{"compound": "Hf3TiP4", "space_group": "P3m1", "system": "(11-20) surface, 5.4 Å film", "method": "rev-vdW-DF2", "work function φ [eV]": 4.48}
{"compound": "(110)-oriented aluminum monoxycarbide surface", "space_group": "I4̄2d, No. 122", "system": "7.8 Å film", "method": "HSE", "electron affinity [eV]": 3.42}
{"compound": "ZrNbCN", "space_group": "P3m1", "system": "neutral N interstitial, 36-atom cell, from the pure elements", "method": "rev-vdW-DF2", "remark": "doubtful: it includes the strain energy of another functional's geometry", "formation energy [eV]": 2.76}
{"compound": "Bi₂Si₂O₇", "space_group": "C2/m, No. 12", "method": "SevenNet-0+D3(BJ) (machine-learned potential)", "formation enthalpy [eV per atom]": -2.21}
{"compound": "(010)-oriented Ag₂CdGeSe₃Te surface", "space_group": "Cm, No. 8", "system": "16.8 Å film", "method": "GGA-PBEsol", "ionization potential [eV]": 5.48}
{"compound": "Hf₃Zr₃C₄N₂", "space_group": "P3̄m1, No. 164", "system": "O_N defect, 1 in 6", "method": "r²SCAN", "near-Fermi-level density of states (DOS, window half-width ≈ 0.4 eV) [states/eV per atom]": 0.184}
{"compound": "(110)-oriented RbTlS surface", "space_group": "C2/m, No. 12", "system": "4.2 Å film", "method": "GW (G0W0 from r2SCAN)", "theoretical E_g^dir [eV]": 4.432}
{"compound": "(001)-oriented scandium(III) sulfide surface", "space_group": "Fddd, No. 70", "system": "21.8 Å film", "method": "r2SCAN+D3(BJ)", "E_surf [J/m²]": 0.78}